DFT results

DD-RSH-CAM run on rhombohedral FOY, Se_F finished: Se–O nearest-neighbour bond length for charge +5 = 1.69 Å, Se dopant offset from the lattice site at q = +5 = 2.25 Å, Se–O nearest-neighbour bond length for charge +1 = 1.83 Å, Se dopant offset from the lattice site at q = +1 = 0.71 Å, Se–Y nearest-neighbour bond length for charge -1 = 2.58 Å, Se dopant offset from the lattice site at q = -1 = 0.16 Å
r2SCAN run on bixbyite Dy2O3, Se_O finished: Se–O nearest-neighbour bond length for charge +6 = 1.72 Å, Se dopant offset from the lattice site at q = +6 = 2.40 Å, Se–O nearest-neighbour bond length for charge +4 = 1.79 Å, Se dopant offset from the lattice site at q = +4 = 2.03 Å, Se–O nearest-neighbour bond length for charge +2 = 1.89 Å, Se dopant offset from the lattice site at q = +2 = 1.35 Å